Calculated properties

Crystal	Functional	Work of separation [J/m²]	Shortest distance across [Å]	Contact potential [eV]
film of NaCl-type ThGe(100) on cubic TiN(100)	r2SCAN+rVV10	1.67	2.58	0.979